Calculated properties

With PBEsol, we obtain for Au substituting for Pd (site 2 of 2) in D022 TaPd3 (space group I4/mmm) (1 in 27) a density of states within about 0.4 eV of the Fermi energy of 0.395 states/eV per atom.

With r²SCAN, we obtain for Ta substituting for Ca in CaCuO2 (space group P4/mmm) (1 in 8) a density of states within about 0.4 eV of the Fermi energy of 0.193 states/eV per atom.

Calculations on triclinic Pd-Cu-In compound Pd$_7$Cu$_4$In (space group P$\bar{1}$, no. 2) with HLE17 yield a density of states within about 0.4 eV of the Fermi energy of 0.288 states/eV per atom.

Calculations on tetragonal yttrium rhodium phosphide Y$_2$Rh$_5$P$_2$ (space group P4/mmm, no. 123) with HSE06 yield a density of states within about 0.4 eV of the Fermi energy of 0.333 states/eV per atom.

Calculations on trigonal Hf$_3$NbC$_2$Si$_2$ (space group P3m1, no. 156) with optB88-vdW yield a density of states within about 0.4 eV of the Fermi energy of 0.414 states/eV per atom.

With PBEsol, we obtain for tetragonal Ru-Pt-Pd compound RuPt$_4$Pd$_3$ (space group I4/mmm, no. 139) a density of states within about 0.4 eV of the Fermi energy of 1.437 states/eV per atom.

Calculations on substitutional Ta on the Pt site in cubic Pt-Cu compound PtCu$_3$ (space group Pm$\bar{3}$m, no. 221) (1 in 8) with WC yield a density of states within about 0.4 eV of the Fermi energy of 0.447 states/eV per atom.

With PBEsol, we obtain for substitutional Cu on the Nb site in AlB2-type niobium diboride (space group P6/mmm, no. 191) (1 in 8) a density of states within about 0.4 eV of the Fermi energy of 0.286 states/eV per atom.

Calculations on orthorhombic vanadium copper oxide VCu$_3$O$_6$ (space group Cmc2$_1$, no. 36) with LDA yield a density of states within about 0.4 eV of the Fermi energy of 0.522 states/eV per atom and a maximum spin magnetic moment on a single atom of 0.000 μ_B.

Calculations on trigonal Ti$_2$HfCN$_2$ (space group P$\bar{3}$m1, no. 164) with HSE03 yield a density of states within about 0.4 eV of the Fermi energy of 0.282 states/eV per atom, a polycrystalline shear modulus in the Voigt-Reuss-Hill approximation of 199.8 GPa, a VRH Young's modulus of 484.9 GPa, an elastic modulus C$_{11}$ of 542.3 GPa, an elastic modulus C$_{12}$ of 146.4 GPa and an elastic modulus C$_{13}$ of 159.3 GPa.

With r²SCAN, we obtain for substitutional Br on the Te site (site 3 of 3) in trigonal Hf$_3$ZrS$_5$Te$_3$ (space group P3m1, no. 156) (1 in 12) a density of states within about 0.4 eV of the Fermi energy of 0.270 states/eV per atom.

With PBEsol, we obtain for a neutral In-on-Mg antisite in MgHf4In5 (space group P4/mmm) (40-atom cell) a density of states within about 0.4 eV of the Fermi energy of 0.595 states/eV per atom.

Calculations on monoclinic Co-Pt-Cu compound Co$_3$PtCu$_4$ (space group P2/m, no. 10) with r²SCAN+rVV10 yield a density of states within about 0.4 eV of the Fermi energy of 0.656 states/eV per atom, a spin polarisation near the Fermi level of -56.60 % and a maximum spin magnetic moment on a single atom of 2.003 μ_B.

With HSE06, we obtain for substitutional Mo on the Pd site (9-fold site) in pašavaite (Pd$_3$Pb$_2$Te$_2$) (1 in 12) a density of states within about 0.4 eV of the Fermi energy of 0.304 states/eV per atom.

Calculations on a neutral missing Ag atom in cubic Sc-Ag-Zn compound ScAgZn$_2$ (space group Fm$\bar{3}$m, no. 225) (32-atom cell) with r²SCAN yield a density of states within about 0.4 eV of the Fermi energy of 0.416 states/eV per atom.

Calculations on Ag4Cu (space group I4/mmm) with HSE06 yield a density of states within about 0.4 eV of the Fermi energy of 0.222 states/eV per atom.